{"formula": "Ga3Al2N4P", "sg": "Cm", "case": "neutral Ga vacancy (site 3 of 3), 30-atom cell, from the pure elements", "xc": "DFT-r2SCAN", "formation energy [eV]": 2.89}
{"formula": "Sc2HfZn6", "sg": "P6/mmm", "case": "neutral Hf-on-Sc antisite, 27-atom cell", "xc": "AM05", "density of states within about 0.4 eV of the Fermi level [states/eV per atom]": 0.677}
{"formula": "cubic Laves phase TiCo2", "case": "substitutional Ag impurity at the Co site, 1 in 16", "xc": "DFT (LDA)", "density of states within about 0.4 eV of the Fermi level [states/eV per atom]": 1.442}
{"formula": "V2MoSi", "sg": "Ama2", "case": "neutral vacant Mo site, 32-atom cell", "xc": "DFT-PBEsol", "density of states within about 0.4 eV of the Fermi level [states/eV per atom]": 0.799}
{"formula": "Pb2SnS2Se", "sg": "Pm", "case": "substitutional P impurity at the S site (site 4 of 4), 1 in 8", "xc": "r2SCAN+SOC", "calculated gap between filled and empty levels [eV]": 0.000}
{"formula": "YB (100)", "sg": "Cmcm", "case": "8.8 Å film", "xc": "DFT (LDA)", "work function [eV]": 4.01}
{"formula": "Y3Sc2", "sg": "R-3m", "xc": "PET-OMat-S (machine-learned potential)", "lowest optical phonon at the zone centre (negative if imaginary) [cm⁻¹]": 43.51}
{"formula": "NaIrPb2O6", "sg": "R3", "case": "neutral vacant Na site, 40-atom cell", "xc": "DFT-HSE06", "density of states within about 0.4 eV of the Fermi level [states/eV per atom]": 0.336}
{"formula": "La2Ir2Pt4Zn", "sg": "C2/m", "xc": "MGGAC", "calculated band gap [eV]": 0.00}
{"formula": "Li2MnTeO6", "sg": "C2", "xc": "DFT-PBEsol", "remark": "without LO-TO splitting", "highest zone-center phonon frequency [cm⁻¹]": 666}
{"formula": "Mo5S3Se7", "sg": "Cm", "xc": "HSE06+D3(BJ)", "calculated widest gap near the Fermi level [eV]": 1.406, "calculated gap between filled and empty levels [eV]": 1.406}
{"formula": "CrSCl", "sg": "P3m1", "case": "2D form, 2 layers", "xc": "DFT-HSE06", "net magnetic moment [μB per atom]": 1.00}
{"formula": "Ta4VGe3", "sg": "C2/c", "case": "neutral Ge-on-Ta antisite, 32-atom cell, from the pure elements", "xc": "WC", "remark": "doubtful: it includes the strain energy of another functional's geometry", "formation energy [eV]": 1.76}
{"formula": "Sc2H2ClBr3", "sg": "P3m1", "case": "neutral vacant Sc site (site 1 of 2), 32-atom cell", "xc": "DD-r2SCANH", "calculated widest gap near the Fermi level [eV]": 2.432, "calculated gap between filled and empty levels [eV]": 2.432, "net spin moment of the cell [μB]": 1, "largest spin moment on one atom [μB]": 0.410}
{"formula": "CoPt2Cu (11-20)", "sg": "R3m", "case": "6.7 Å film", "xc": "DFT-r2SCAN", "work function [eV]": 4.75}
{"formula": "Mn2Rh3Si", "sg": "Cmmm", "case": "(010) surface, 12.6 Å film", "xc": "DFT-r2SCAN", "work function [eV]": 4.65}
{"formula": "La3NPBi (010)", "sg": "P21/m", "case": "4.3 Å film", "xc": "DFT-HSE06", "electron affinity [eV]": 2.44}
{"formula": "LaYO3", "sg": "P6/mmm", "case": "substitutional F impurity at the O site, 1 in 18", "xc": "DFT-r2SCAN", "lattice constant a [Å]": 6.117, "lattice constant c [Å]": 6.353, "mean distance from the doped site to its 4 nearest neighbours [Å]": 2.467, "change in volume per atom [%]": -0.052}
{"formula": "Au4Li3", "sg": "Immm", "xc": "DFT-HSE06", "volume [Å³ per atom]": 15.7}
{"formula": "LuPb2 (100)", "sg": "I4/mmm", "case": "7.7 Å film", "xc": "r2SCAN+SOC", "density of states within about 0.2 eV of the Fermi level [states/eV per atom]": 0.907}
{"formula": "ZrPd2Zn2 (101)", "sg": "P4/mbm", "case": "10.6 Å film", "xc": "r2SCAN+SOC", "density of states within about 0.2 eV of the Fermi level [states/eV per atom]": 0.562}
{"formula": "Au5AgZn4", "sg": "P4/mmm", "case": "(110) surface, 8.6 Å film", "xc": "r2SCAN+SOC", "density of states within about 0.2 eV of the Fermi level [states/eV per atom]": 0.284}
{"formula": "PdAu2Sn4", "sg": "C2/m", "xc": "DFT-PBEsol", "remark": "without LO-TO splitting", "highest zone-center phonon frequency [cm⁻¹]": 176}
{"formula": "HfSe2", "sg": "R-3m", "case": "2D form, 1 layer", "xc": "rVV10", "electron affinity [eV]": 5.04}
{"formula": "TiPd2Au4", "sg": "C2/m", "case": "W substituting for Ti, 1 in 4", "xc": "DFT-PBEsol", "substitution energy [eV]": 2.52}
{"formula": "Ba2PtAl2", "sg": "R-3m", "xc": "DFT-HSE06", "calculated band gap [eV]": 0.00}
{"formula": "In5Al2P4Sb3", "sg": "Cm", "case": "neutral vacant In site (site 1 of 5), 42-atom cell, from the pure elements", "xc": "DFT-PBEsol", "formation energy [eV]": 1.33}
{"formula": "Ca5ZnO6 (010)", "sg": "C2/m", "case": "14.9 Å film", "xc": "r2SCAN+D3(BJ)", "surface energy [J/m²]": 1.80}
{"formula": "Pt2S3Se", "sg": "P21/m", "case": "sheet, 2 layers", "xc": "DFT (LDA)", "ionization potential [eV]": 5.67}
{"formula": "ZnGaNO", "sg": "Pmc21", "xc": "SevenNet-0 (machine-learned potential)", "formation energy [eV per atom]": -0.96}
{"formula": "Sc2V2GeSi", "sg": "P4mm", "case": "neutral Sc-on-vanadium antisite defect, 24-atom cell, from the pure elements", "xc": "DFT-PBEsol", "formation energy [eV]": 0.37}
{"formula": "Ba2RuO2Se2 (010)", "sg": "C2/m", "case": "6.0 Å film", "xc": "DFT-PBEsol", "work function [eV]": 2.95}